First-principles data

We ran LAK on r2SCAN geometries on an O atom (bonded to 2 In and 1 Zn at 1.92 to 2.12 Å) in amorphous InGaZnO4 (defect-free, quenched sample 4) (remark: such values missed their lab check; a learned potential made the glass) and found that its quadrupole coupling C_Q of ¹⁷O is 4.51 MHz. When an O atom (neighbours In at 2.02 Å (which has 4 O), In at 2.06 Å (6 O), In at 2.22 Å (6 O); 3.05 Å from the defect) at an O vacancy holding one H (charge +1; as H on metal; the missing O was bonded to 3 In and 1 Ga; nearest metals Ga at 1.8 Å, In at 2.3 Å, In at 2.4 Å, In at 2.8 Å and In at 3.7 Å) in amorphous In-Ga mixed oxide with a molar In-to-Ga ratio of 3:1 is calculated with LAK on r2SCAN geometries (remark: such values missed their lab check; a learned potential made the glass), the quadrupole coupling C_Q of ¹⁷O is 5.21 MHz and the field-gradient asymmetry η is 0.22.